Simulation summary

Ag2CuMgF6 (P21/c); r2SCAN+U; mean Bader effective charge QB of Ag 0.80 e; mean Bader effective charge QB of Cu 1.47 e; mean Bader effective charge QB of Mg 1.79 e; mean Bader effective charge QB of F -0.81 e
Sc4Pt3Ga (R-3m, no. 166); r²SCAN; mean Bader effective charge QB of Sc 1.63 e; mean Bader effective charge QB of Pt -1.91 e; mean Bader effective charge QB of Ga -0.80 e
Zn3Al13 (Amm2, no. 38); r²SCAN; mean Bader effective charge QB of Zn -0.54 e; mean Bader effective charge QB of Al 0.12 e
La2PdPt3As4 (P-4m2, no. 115); r²SCAN; mean Bader effective charge QB of La 1.68 e; mean Bader effective charge QB of Pd -0.35 e; mean Bader effective charge QB of Pt -0.80 e; mean Bader effective charge QB of As -0.15 e
Ti4NiAg (P4/mmm, no. 123); r²SCAN; mean Bader effective charge QB of Ti 0.61 e; mean Bader effective charge QB of Ni -1.44 e; mean Bader effective charge QB of Ag -1.01 e
La2RhAu3 (Pmm2); r²SCAN; mean Bader effective charge QB of La 1.63 e; mean Bader effective charge QB of Rh -0.74 e; mean Bader effective charge QB of Au -0.84 e
WMo2 (Cmcm, no. 63); r²SCAN; mean Bader effective charge QB of W -0.17 e; mean Bader effective charge QB of Mo 0.09 e
Mg5Zr7 (Cm, no. 8); r²SCAN; mean Bader effective charge QB of Mg 0.92 e; mean Bader effective charge QB of Zr -0.64 e